First-principles data

amorphous In-Ga-Zn-O (In:Ga:Zn = 2:1:1), In atom (with a share of the trapped electrons; neighbours O at 2.08, 2.17, 2.18 and 2.22 Å; nearest metal Zn at 2.65 Å; 1.86 Å from the defect) at an O vacancy (charge 0; the missing O was bonded to 3 In and 1 Zn; nearest metals Zn at 1.8 Å, In at 1.9 Å, In at 2.1 Å, In at 2.2 Å and In at 3.6 Å) by r²SCAN (remark: such values missed their lab check, which had only other elements; a learned potential made the glass; includes a lasting rearrangement of the glass) => quadrupole coupling C_Q of ¹¹⁵In -198 MHz, field-gradient asymmetry η 0.72
amorphous In-Ga-Zn oxide (In:Ga:Zn = 10:1:1), In atom (bonded to 5 O and 1 H; to 5 O without the defect; 1.83 Å from the defect) at interstitial H (charge -1; as H on metal; nearest metals In at 1.8 Å, In at 1.8 Å, In at 3.2 Å, In at 3.3 Å and In at 3.5 Å) by LAK on r²SCAN geometries (remark: such values missed their lab check, which had only other elements; a learned potential made the glass; usually not the lowest form at this charge; includes a lasting rearrangement of the glass) => quadrupole coupling C_Q of ¹¹⁵In -162 MHz
a-InGaZnO4, In atom (bonded to 5 O at 2.05 to 2.25 Å), quenched sample no. 5, free of defects by HSE06 on r²SCAN geometries (remark: such values missed their lab check, which had only other elements; a learned potential made the glass) => quadrupole coupling C_Q of ¹¹⁵In -186 MHz
amorphous In-Ga-Zn-O (In:Ga:Zn = 3:1:1), In atom (bonded to 5 O at 2.07 to 2.51 Å), quenched sample no. 3, free of defects by HSE06 on r²SCAN geometries (remark: such values missed their lab check, which had only other elements; a learned potential made the glass) => quadrupole coupling C_Q of ¹¹⁵In 231 MHz
amorphous In-Ga-Zn-O (In:Ga:Zn = 1:4:1), In atom (bonded to 5 O and 1 H; to 6 O without the defect; 1.99 Å from the defect) at interstitial H (charge -1; as H on metal; nearest metals In at 1.9 Å, In at 2.0 Å, Zn at 2.8 Å, In at 2.9 Å and Ga at 3.2 Å) by LAK on r²SCAN geometries (remark: such values missed their lab check, which had only other elements; a learned potential made the glass; usually not the lowest form at this charge) => quadrupole coupling C_Q of ¹¹⁵In 172 MHz
amorphous In-Ga-Zn-O (In:Ga:Zn = 2:2:1), In atom (bonded to 6 O at 2.03 to 2.42 Å), quenched sample no. 5, free of defects by HSE06 on r²SCAN geometries (remark: such values missed their lab check, which had only other elements; a learned potential made the glass) => quadrupole coupling C_Q of ¹¹⁵In -381 MHz
a-InZnO (In:Zn = 1:3), In atom (bonded to 5 O at 2.12 to 2.25 Å), quenched sample no. 3, free of defects by HSE06 on r²SCAN geometries (remark: such values missed their lab check, which had only other elements; a learned potential made the glass) => quadrupole coupling C_Q of ¹¹⁵In 94 MHz
amorphous In-Ga-Zn oxide (In:Ga:Zn = 1:1:4), In atom (bonded to 5 O; to 6 O without the defect; 2.69 Å from the defect) at interstitial H (charge -1; as a hydroxyl; nearest metals Zn at 2.2 Å, Zn at 2.7 Å, In at 2.7 Å, Zn at 2.7 Å and Zn at 2.8 Å) by r²SCAN (remark: such values missed their lab check, which had only other elements; a learned potential made the glass; it may ionize in a larger cell; metals trap two of the electrons, and in HSE06 such forms are almost never as stable as charge +1; the sign means little, as η is near 1) => quadrupole coupling C_Q of ¹¹⁵In 151 MHz, field-gradient asymmetry η 0.94
amorphous In2O3, In atom (bonded to 5 O at 2.05 to 2.30 Å), defect-free, quenched sample 2 by r²SCAN (remark: such values missed their lab check, which had only other elements; a learned potential made the glass) => quadrupole coupling C_Q of ¹¹⁵In -119 MHz, field-gradient asymmetry η 0.50
amorphous In-Ga-Zn oxide (In:Ga:Zn = 5:1:6), In atom (with a share of the trapped electrons; neighbours O at 2.17, 2.18, 2.21 and 2.52 Å; nearest metal Zn at 2.73 Å; 3.26 Å from the defect) at interstitial H (charge -1; as a hydroxyl; nearest metals Zn at 2.3 Å, In at 2.6 Å, In at 2.8 Å, Zn at 2.9 Å and In at 2.9 Å) by LAK on r²SCAN geometries (remark: such values missed their lab check, which had only other elements; a learned potential made the glass; it may ionize in a larger cell; metals trap two of the electrons, and in HSE06 such forms are almost never as stable as charge +1) => quadrupole coupling C_Q of ¹¹⁵In -330 MHz, field-gradient asymmetry η 0.18
a-InZnO (In:Zn = 1:2), In atom (bonded to 5 O; to 6 O without the defect; 2.38 Å from the defect) at an O vacancy (charge +2; the missing O was bonded to 1 In and 3 Zn; nearest metals Zn at 2.0 Å, Zn at 2.2 Å, In at 2.4 Å, Zn at 2.7 Å and Zn at 3.3 Å) by LAK on r²SCAN geometries (remark: such values missed their lab check, which had only other elements; a learned potential made the glass; includes a lasting rearrangement of the glass) => quadrupole coupling C_Q of ¹¹⁵In 286 MHz
amorphous In-Ga-Zn oxide (In:Ga:Zn = 3:1:2), In atom (bonded to 6 O at 2.12 to 2.28 Å), defect-free, quenched sample 5 by r²SCAN with semicore states (remark: such values missed their lab check, which had only other elements; a learned potential made the glass) => quadrupole coupling C_Q of ¹¹⁵In -109 MHz
a-InGaO (In:Ga = 3:1), In atom (bonded to 6 O at 2.05 to 2.44 Å), quenched sample no. 1, free of defects by HSE06 on r²SCAN geometries (remark: such values missed their lab check, which had only other elements; a learned potential made the glass) => quadrupole coupling C_Q of ¹¹⁵In -308 MHz
amorphous In-Ga-Zn oxide (In:Ga:Zn = 3:2:1), In atom (bonded to 5 O; 3.87 Å from the defect) at an O vacancy (charge 0; the missing O was bonded to 2 In and 2 Ga; nearest metals In at 2.1 Å, In at 2.1 Å, Ga at 2.1 Å, Ga at 2.4 Å and In at 3.5 Å) by LAK on r²SCAN geometries (remark: such values missed their lab check, which had only other elements; a learned potential made the glass) => quadrupole coupling C_Q of ¹¹⁵In 279 MHz
amorphous In-Ga-Zn-O (In:Ga:Zn = 2:1:3), In atom (bonded to 6 O at 2.06 to 2.34 Å), quenched sample no. 1, free of defects by r²SCAN with semicore states (remark: such values missed their lab check, which had only other elements; a learned potential made the glass) => quadrupole coupling C_Q of ¹¹⁵In -165 MHz
a-InGaO (In:Ga = 1:1), In atom (bonded to 5 O; 3.49 Å from the defect) at an O vacancy (charge 0; the missing O was bonded to 1 In and 2 Ga; nearest metals Ga at 1.5 Å, Ga at 1.6 Å, In at 2.3 Å, In at 3.5 Å and Ga at 3.6 Å) by LAK on r²SCAN geometries (remark: such values missed their lab check, which had only other elements; a learned potential made the glass; includes a lasting rearrangement of the glass) => quadrupole coupling C_Q of ¹¹⁵In -334 MHz
a-InGaO (In:Ga = 2:1), In atom (bonded to 6 O; 3.72 Å from the defect) at an O vacancy (charge 0; the missing O was bonded to 1 In and 2 Ga; nearest metals Ga at 2.0 Å, In at 2.1 Å, Ga at 2.3 Å, In at 2.4 Å and In at 3.2 Å) by r²SCAN (remark: such values missed their lab check, which had only other elements; a learned potential made the glass) => quadrupole coupling C_Q of ¹¹⁵In -361 MHz, field-gradient asymmetry η 0.29
amorphous In-Ga-Zn-O (In:Ga:Zn = 2:1:2), In atom (bonded to 5 O; 3.82 Å from the defect) at an O vacancy (charge 0; the missing O was bonded to 3 In and 1 Ga; nearest metals Ga at 1.8 Å, In at 2.0 Å, In at 2.4 Å, In at 2.5 Å and Ga at 3.5 Å) by LAK on r²SCAN geometries (remark: such values missed their lab check, which had only other elements; a learned potential made the glass) => quadrupole coupling C_Q of ¹¹⁵In 193 MHz
amorphous In-Ga-Zn-O (In:Ga:Zn = 1:2:1), In atom (bonded to 6 O; to 5 O without the defect; 2.58 Å from the defect) at interstitial H (charge +1; as a hydroxyl; nearest metals Zn at 2.4 Å, In at 2.6 Å, In at 2.6 Å, Ga at 2.9 Å and Ga at 3.0 Å) by HSE06 on r²SCAN geometries (remark: such values missed their lab check, which had only other elements; a learned potential made the glass) => quadrupole coupling C_Q of ¹¹⁵In -200 MHz
amorphous In-Ga-Zn-O (In:Ga:Zn = 1:3:6), In atom (bonded to 6 O at 2.07 to 2.30 Å), quenched sample no. 2, free of defects by LAK on r²SCAN geometries (remark: such values missed their lab check, which had only other elements; a learned potential made the glass) => quadrupole coupling C_Q of ¹¹⁵In 254 MHz
a-InZnO (In:Zn = 1:1), In atom (bonded to 5 O and 1 H; to 5 O without the defect; 1.98 Å from the defect) at an O vacancy holding two H (charge 0; as two H on metals; the missing O was bonded to 3 In and 1 Zn; nearest metals Zn at 1.9 Å, In at 2.1 Å, In at 2.2 Å, In at 2.7 Å and Zn at 3.2 Å) by HSE06 on r²SCAN geometries (remark: such values missed their lab check, which had only other elements; a learned potential made the glass) => quadrupole coupling C_Q of ¹¹⁵In 248 MHz
a-InZnO (In:Zn = 2:1), In atom (bonded to 6 O at 2.10 to 2.30 Å), quenched sample no. 2, free of defects by HSE06 on r²SCAN geometries (remark: such values missed their lab check, which had only other elements; a learned potential made the glass) => quadrupole coupling C_Q of ¹¹⁵In -180 MHz
amorphous In-Ga-Zn-O (In:Ga:Zn = 4:1:1), In atom (bonded to 5 O; 3.71 Å from the defect) at interstitial H (charge -1; as a hydroxyl; nearest metals Zn at 2.2 Å, In at 2.4 Å, In at 2.6 Å, Ga at 2.7 Å and Zn at 3.2 Å) by r²SCAN (remark: such values missed their lab check, which had only other elements; a learned potential made the glass; the structure isn't a minimum in HSE06; metals trap two of the electrons, and in HSE06 such forms are almost never as stable as charge +1; includes a lasting rearrangement of the glass) => quadrupole coupling C_Q of ¹¹⁵In -68 MHz, field-gradient asymmetry η 0.77